Computed values

GGA-PBEsol predicts that ZrSc3 (P4/mmm, tetragonal) has a bulk elastic modulus of 63 GPa.
PET-OMat-S (machine-learned potential) predicts that Cd7S3SeTe3 (R3m, rhombohedral) has a bulk elastic modulus of 42 GPa.
PET-MAD-S 1.6 (machine-learned potential) gives Ti4Si3Ge (Cmmm, orthorhombic) a bulk elastic modulus of 130 GPa.
SevenNet-0 (machine-learned potential) gives IrHf2Si2 (Immm, orthorhombic) a bulk elastic modulus of 180 GPa.
Measurements on Ge (diamond, Fd-3m) find a bulk modulus of 75 GPa (single crystal, adiabatic). PET-OMAD-S (machine-learned potential) gives hexagonal-diamond germanium (P63/mmc, hexagonal) a bulk elastic modulus of 60 GPa.
PET-OMat-S (machine-learned potential) predicts that B2AlP2As (I-4m2, tetragonal) has a bulk elastic modulus of 117 GPa.
GGA-PBEsol gives AlSc2N3 (C2/m, monoclinic) a bulk elastic modulus of 219 GPa.
MACE-MPA-0 (machine-learned potential) predicts that Fe2V (Immm, orthorhombic) has a bulk elastic modulus of 170 GPa.
PET-OMAD-S (machine-learned potential) predicts that GaAg2ZnBa (I4mm, tetragonal) has a bulk elastic modulus of 55 GPa.
GGA-PBEsol predicts that CaZnAsH (R-3m) has a bulk elastic modulus of 60 GPa.
GGA-PBEsol predicts that Lu4S4TeSe (C2/m, monoclinic) has a bulk elastic modulus of 53 GPa.
HSEsol predicts that La3AsS2 (Immm, orthorhombic) has a bulk elastic modulus of 86 GPa.
GGA-PBEsol gives In2CdGeSbAs3 (Cm, monoclinic) a bulk elastic modulus of 54 GPa.
GGA-PBEsol predicts that BaSrMg4As4 (C2/m) has a bulk elastic modulus of 50 GPa.
PET-OMAD-S (machine-learned potential) predicts that Ti3Pt3Ge2Si (I-4m2) has a bulk elastic modulus of 161 GPa.
GGA-PBEsol predicts that Ga8PdNi3 (Pm-3m, cubic) has a bulk elastic modulus of 120 GPa.